[PW91] intermetallic CoFe(010) slab (space group #65), slab thickness = 4.0 Å: magnetization M = 2.29 μB/atom
[PBE] intermetallic Ni2AuAg(010) slab (space group #12), slab thickness = 8.3 Å: magnetization M = 0.24 μB/atom
[LDA] intermetallic Co3NiAg4Cu8 (space group #156): magnetization M = 0.32 μB/atom
[PBEsol] MnZnTe2 (space group R3m), (11-20) surface, 6.5 Å film (remark: not the ground state): magnetization M = 1.25 μB/atom
[PBE] MnCdV2O7 (manganese cadmium vanadium oxide) (space group #5): magnetization M = 0.45 μB/atom
[LDA (VWN)] Cu3Au-type VPt3(111) slab, slab thickness = 9.0 Å: magnetization M = 0.21 μB/atom
[PBE] TiNbO4 (space group Pnc2), (010) surface, 7.0 Å film: magnetization M = 0.02 μB/atom
[PBE] Sr2FeO4 (strontium iron oxide) (space group #139), (001) face, slab thickness = 12.4 Å: magnetization M = 0.48 μB/atom
[revPBE] intermetallic CoPdNi (space group #156): magnetization M = 0.93 μB/atom
[AM05] MoCoSi (molybdenum cobalt silicide), slab model of the (110) surface, slab thickness of about 8 Å, indexed in the ordered cell, Co atoms nearest the surface replaced with Pt: magnetization M = 0.14 μB/atom
[PBEsol] Ni, slab model of the (110) surface, thickness ~9 Å, Pt replacing the outermost Ni atoms: magnetization M = 0.59 μB/atom
[RPBE] CrFeTe2 (chromium iron telluride) (space group #164), (11-20) face, slab thickness = 6.0 Å: magnetization M = 1.26 μB/atom
[PBEsol] FeNi2Zn (space group Pmmm): magnetization M = 0.87 μB/atom
[PBE] intermetallic Rh2CoNiAl4 (space group #123): magnetization M = 0.02 μB/atom
[r²SCAN+rVV10] CoNiSi2 (cobalt nickel silicide) (space group #25), (110) face, slab thickness = 6.5 Å: magnetization M = 0.16 μB/atom
[PBE+D3(BJ)] CeLaTe6 (cerium lanthanum telluride) (space group #38), ultrathin sheet, layer count 1: magnetization M = 0.06 μB/atom